DFT results

formula  symmetry  method  result
ZnSeO3·H2O  P2_1/c  r²SCAN+rVV10  elastic constant (C11) 106 GPa; elastic constant (C12) 16.1 GPa; elastic constant (C13) 29.9 GPa; elastic constant (C22) 33.4 GPa; elastic constant (C23) 13.0 GPa; elastic constant (C33) 121 GPa
O7 P2 Pd2  C2/m  r2SCAN meta-GGA  field gradient Vzz (P) 6.03 ×10²¹ V/m²; field gradient's asymmetry (P) 0.60
Mn1 P1 V1  P-62m  r2SCAN meta-GGA  states at the Fermi level per eV per atom of its element (V 3d) 0.90; states at the Fermi level per eV per atom of its element (Mn 3d) 0.48; states at the Fermi level per eV per atom of its element (P 3p) 0.059
monoclinic LiBO2  -  r2SCAN meta-GGA  gap slope with pressure 246 meV/GPa; calculated gap slope with log volume -8.55 eV; calculated least direct gap slope with log volume -8.55 eV; hydrostatic bulk modulus 34.7 GPa
Mn1 Nb6 Ru5  Immm  r2SCAN meta-GGA  volume 15.6 Å³ per atom
C3 Sc2 Y2  C2/m  r2SCAN meta-GGA  reflectance (450 nm) 35 %; reflectance (550 nm) 36 %; reflectance (633 nm) 39 %; reflectance (650 nm) 39 %
Ba1 Cu1  P6_3/mmc  r²SCAN+rVV10  plasma frequency 2.74 eV; rms Fermi velocity 4.49 ×10⁵ m/s; resistivity times mean free path 32.1 ×10⁻¹⁶ Ω m²; lowest plasma frequency 2.52 eV; highest plasma frequency 2.84 eV; resistivity times mean free path along best axis 30.1 ×10⁻¹⁶ Ω m²
CoTi2S4  Fd-3m  r2SCAN meta-GGA  states at the Fermi level per eV per atom of its element (Co 3d) 0.48; states at the Fermi level per eV per atom of its element (Ti 3d) 1.11; states at the Fermi level per eV per atom of its element (S 3p) 0.036